Calculated properties

PET-MAD-S 1.6 (machine-learned potential) run on Al2AsSb (P-4m2), on the lattice of Al2PSb finished: lowest Γ-point phonon frequency excluding acoustic modes (imaginary reported as negative) = 75.75 cm-1